1. gas-phase reaction Al(C2H5)I2 → AlHI2 + C2H4: transition-state theory on PBE0-D3(BJ) with Lindemann falloff (remark: the same calculation in ωB97M-V missed its lab check on main-group rates; the saddle lies below the separated products) log10 of the pressure-dependent rate constant in s⁻¹ at 300 °C and 100 Pa of N2 -0.6
2. 2×1-reconstructed Si(100) slab with both atoms of every dimer singly H-terminated, C atom (in C2H5O; bonded to 3 H and C) of reacted MeCHO (turned into C2H5O (with H from the slab, on Si)), adsorbate coverage of 0.85 per nm²: r2SCAN on r2SCAN+rVV10 geometries (remark: other products may be lower) Bader charge on C in the ground state 0.09 e, QTAIM charge of C in the presence of the core hole, including the hole's charge -1.09 e, change in adsorbate Bader electron population from the ground state to the core-hole state (overestimates electron transfer) 0.11
3. [Al(C3H2O4)2(H2O)2]- in aqueous media, octahedral, singlet, ligand bound by 4 carboxyl O; ligand, in any protonation state: malonate: ωB97M-V/SMD//B3LYP-D4 with no outer waters HOMO level -9.950 eV, LUMO energy (may be a diffuse state) 0.644 eV, solvation energy from a continuum solvent model -376.5 kJ mol⁻¹, dipole moment (origin at the center of mass) 14.89 D
4. fluorinated monoclinic HfO2(-111) surface at a F coverage of 18.3 nm⁻², ligand transfer F* + BCl3 → Cl* + BFCl2, which hands Cl to a top Hf atom (originally bonded to 5 F and 3 O; already with 2 Cl in place of as many F; already 2.8 Å from its original site), cell area 1.31 nm²: r2SCAN+rVV10 (remark: this method missed its lab check on barriers; a higher saddle may lie on the way; other bonds change too; the starting surface has a lower form; the surface is metastable, as it has a lower form) energy barrier from the adsorbed state 0.20 eV, effective barrier including desorption, defined as the largest rise from any state to a later state 1.11 eV
5. a-InGaZnO4 at a low density of 4.75 g/cm³, O atom (bonded to 1 In and 2 Ga; 2.91 Å from the defect) at an O vacancy holding one H (charge -1; as H on metal; the missing O was bonded to 1 In, 1 Ga and 2 Zn; nearest metals Zn at 1.7 Å, Ga at 2.0 Å, Zn at 2.3 Å, In at 2.5 Å and Zn at 3.2 Å): r²SCAN (remark: not checked against measurements; a learned potential made the glass; it may ionize in a larger cell; metals trap two of the electrons, and in HSE06 such forms are almost never as stable as charge +1; without the cell's charged background, about 0.2 eV higher per unit of positive charge; with the core hole its sign may differ) O 1s binding energy shift without final-state effects, relative to the O average in the defect-free film 0.33 eV, defect-induced initial-state shift in the O 1s binding energy of the same atom -0.04 eV
6. exchange reaction WCl6(g) + Al(CH3)3(g) → W(CH3)Cl5(g) + Al(CH3)2Cl(g): PW6B95-D3(BJ)//ωB97X-D3(BJ) (remark: not checked against measurements) enthalpy of activation at 298 K (singlet pathway, from separated reactants) 44.9 kJ mol⁻¹
7. GaN, Mo-on-Ga substitution, q = +1, S = 2/2, n_def = 1×10²⁰ cm⁻³, without phonon–carrier scattering, orientational average: HSE06 (partly with r2SCAN force constants) + T-matrix and Boltzmann transport (remark: the same calculation in r2SCAN missed its lab check on dopants that give free carriers; the defect's scattering is probably a little low; leaves out scattering by the defect's spin or reorientation; from a small supercell, whose images affect the defect strongly) lattice thermal conductivity κL at 300 K including only the force-constant perturbation of the defect 164 W m⁻¹ K⁻¹
8. reaction SiH2Cl2* → SiH2Cl* + Cl* on Co/Si-terminated CoSi(100) precovered with 8.5 Cl per nm², A = 1.17 nm²: harmonic transition-state theory on rev-vdW-DF2 (remark: this method missed its lab check on clean surfaces' barriers; the layer rearranges into a higher form than its reference, and a lower one may exist) base-10 logarithm of the reaction probability per incident gas molecule at 300 °C, if not blocked by the layer -26.1
9. Ru(CH3)F4 on the (0001) surface of ruthenium: rev-vdW-DF2 (remark: some starts fell apart, so it may be short-lived) shortest bond from adsorbate Ru to surface Ru 2.53 angstrom, shortest C–Ru bond length between adsorbate and surface 2.33 angstrom, shortest H–Ru bond length between adsorbate and surface 1.84 angstrom, shortest F–Ru bond length between adsorbate and surface 2.03 angstrom, ruthenium–carbon bond length in the adsorbate 2.04 angstrom, longest C-H bond length in the adsorbate 1.20 angstrom
10. Cu2O(100) surface bearing 5.6 bridging OH groups per nm², representing the native oxide of copper, reaction butanal → butanal* (bound by its C and its O), 1.43 nm² surface unit cell, gas-phase pressure of 10 Pa: transition-state theory on optB88-vdW//r2SCAN+rVV10 (remark: r2SCAN+rVV10 missed its lab check on sticking probabilities) Arrhenius activation energy of the reaction from the adsorbed state at 250 °C 0.87 eV, log10 k_fwd (k_fwd in s⁻¹, adsorbed reactant) at 250 °C 3.4, log10 of the reverse rate constant in s⁻¹ at 250 °C 5.1, log₁₀ of the forward reaction rate per surface site (s⁻¹) at 250 °C, back reaction ignored -2.7
11. α-cristobalite SiO2(101) surface with 4.9 single silanols/nm², etch step (*CH2)(*O)2SiF + H2O(g) → (*CH2)(*O)SiF(OH) + *OH (H2O breaking the Si-O back bond; CH2 in place of one of the site's O neighbours), in-plane cell area of 1.63 nm²: transition-state theory on RPBE//r2SCAN+rVV10 (remark: r2SCAN+rVV10 missed its lab check on barriers; a higher saddle may lie on the way) log10 of the reaction rate per free site in s⁻¹ from the gas phase at 1 Torr and 25 °C -24.7, log10 of the reaction rate per free site in s⁻¹ from the gas phase at 1 Torr and 250 °C -13.5, log10 of the reaction rate per free site in s⁻¹ from the gas phase at 1 Torr and 600 °C -7.4, decadic logarithm of the barrier-crossing rate constant in s⁻¹ from the adsorbed state at 25 °C -19.1, decadic logarithm of the barrier-crossing rate constant in s⁻¹ from the adsorbed state at 250 °C -6.0, decadic logarithm of the barrier-crossing rate constant in s⁻¹ from the adsorbed state at 600 °C 0.9
12. Bi-doped, O-deficient anatase TiO2 (2 Bi_Ti + 1 V_O in 12 f.u.), lowest-energy configuration found, zero stress, space group P1, axes of the ideal anatase cell with a ≤ b: r2SCAN+rVV10 (remark: not checked against measurements; the anatase cell is partly reconstructed; includes local shifts around the defects) avg. Ti polar shift ∥ a 0.035 angstrom, b component of the average Ti polar displacement 0.016 angstrom, average Ti polar off-centering along c 0.003 angstrom, ionic dipole moment per unit volume from formal charges 12.7 μC/cm2